Calculated properties

Within transition-state theory on optB88-vdW//r2SCAN+rVV10, (2,4-dimethylpentadienyl)(ethylcyclopentadienyl)ruthenium adsorbed on a full inhibitor layer of bis(dimethylamino)dimethylsilane (bound by SiMe2(NMe2)2 + H* → SiC4H12N* + C2H7N; 2.1 per nm²) on a-SiO2 with a surface OH coverage of 4.1 per nm² (1.45 nm² cell, gas at 10 Pa) (remark: not checked against measurements; one patch of a glass that a learned potential made; the slab has a lower form; with estimated vibrations) is found to have a log10 of the equilibrium fractional coverage by the intact molecule, ignoring reactions (250 °C) of -5.1.